monoclinic HfO₂(001) sandwiched between Ti₃AlC(001) electrodes, La on Ti's site (0.5 Å outside the electrode's outer plane; nearest its centre are La at 0.0 Å, O at 2.4 Å and C at 2.6 Å) in a stack | PBEsol on r2SCAN geometries (remark: atoms' shifts narrowly missed their lab check; one small model of the interface; atoms move off their sites; the stack's own moments are left out) | initial-state Al 2p binding energy shift due to the defect, for a single atom 3.2 Å from the defect centre: -0.20 eV | initial-state Ti 2p binding energy shift due to the defect, for a single atom 3.2 Å from the defect centre: -0.01 eV | defect-induced initial-state Ti 2p binding-energy shift averaged over 2 atoms 3.3 Å from the defect center: -0.01 eV | initial-state Hf 4f core-electron binding energy shift (ΔCEBE) induced by the defect on one atom lying 3.3 Å from its centre, the lower in value of 2 classes at that radius: -0.50 eV | initial-state Hf 4f core-electron binding energy shift (ΔCEBE) induced by the defect on one atom lying 3.3 Å from its centre, the higher in value of 2 classes at that radius: -0.06 eV | initial-state Ti 2p binding energy shift due to the defect, for a single atom 3.4 Å from the defect centre: 0.02 eV
amorphous Al₂O₃ film on amorphous In₃GaZn₂O₈, O vacancy with added H and F (charge +2; 1.5 Å into the amorphous Al2O3 from the interface; nearest its centre are F at 1.2 Å, Al at 1.4 Å and O at 1.7 Å) in a stack | PBEsol on HSE06 geometries (remark: atoms' shifts narrowly missed their lab check; one small model of the interface; includes a wider rearrangement of the stack) | initial-state Al 2p binding energy shift due to the defect, for a single atom 1.4 Å from the defect centre: 0.58 eV | initial-state O 1s binding energy shift due to the defect, for a single atom 1.7 Å from the defect centre: 0.57 eV | initial-state Al 2p binding energy shift due to the defect, for a single atom 2.0 Å from the defect centre: 0.13 eV | initial-state O 1s binding energy shift due to the defect, for a single atom 2.1 Å from the defect centre: 0.12 eV | initial-state O 1s binding energy shift due to the defect, for a single atom 2.2 Å from the defect centre: 0.54 eV | initial-state O 1s binding energy shift due to the defect, for a single atom 2.8 Å from the defect centre: 0.50 eV
Al₂O₃ on In₀.₅Ga₀.₅As(001) (cation-term.), O vacancy (charge 0; at the interface; nearest its centre are O at 1.4 Å, Al at 1.8 Å and Ga at 1.9 Å) in a stack | PBEsol on HSE06 geometries (remark: atoms' shifts narrowly missed their lab check; one small model of the interface; the alloy is an ordered stand-in; includes a wider rearrangement of the stack; its carriers may lie in a trap of the stack's own; atoms move off their sites) | initial-state Al 2p binding energy shift due to the defect, for a single atom 3.6 Å from the defect centre: 0.15 eV | initial-state In 3d binding energy shift due to the defect, for a single atom 4.0 Å from the defect centre: -0.05 eV | initial-state O 1s binding energy shift due to the defect, for a single atom 4.0 Å from the defect centre: 0.12 eV | initial-state As 3d binding energy shift due to the defect, for a single atom 4.0 Å from the defect centre: -0.01 eV | initial-state Al 2p binding energy shift due to the defect, for a single atom 4.1 Å from the defect centre: 0.96 eV
amorphous Al₂O₃ film on amorphous InGa₃Zn₂O₈, O vacancy (charge 0; 1.2 Å into the amorphous Al2O3 from the interface; nearest its centre are Al at 1.4 Å, Al at 1.5 Å and O at 2.2 Å) in a stack | PBEsol on HSE06 geometries (remark: atoms' shifts narrowly missed their lab check; one small model of the interface; includes a wider rearrangement of the stack; atoms move off their sites) | initial-state Al 2p binding energy shift due to the defect, for a single atom 3.3 Å from the defect centre: 0.53 eV | initial-state Ga 2p binding energy shift due to the defect, for a single atom 3.5 Å from the defect centre: -0.09 eV | initial-state Zn 2p binding energy shift due to the defect, for a single atom 3.6 Å from the defect centre: -0.08 eV | initial-state Al 2p binding energy shift due to the defect, for a single atom 3.6 Å from the defect centre: 0.52 eV